compound & symmetry & system & functional & remark & initial-state chemical shift of the yttrium 3d binding energy for one atom 4.0 Å from the centre of the defect, referenced to the perfect lattice [eV] & initial-state chemical shift of the yttrium 3d binding energy for one atom 4.6 Å from the centre of the defect, referenced to the perfect lattice [eV] & initial-state chemical shift of the yttrium 3d binding energy for one atom 4.8 Å from the centre of the defect, referenced to the perfect lattice [eV] & initial-state chemical shift of the yttrium 3d binding energy for one atom 4.9 Å from the centre of the defect, referenced to the perfect lattice [eV] \\
\hline
cubic Y2O3 & Ia-3 & Si on Y's site next to a vacancy of Y, charge -2, on the Y site with 6 O at 2.25 to 2.33 Å & r2SCAN meta-GGA & such values missed their lab check, which had only other elements & -0.70 & -0.69 & -0.79 & -0.87 \\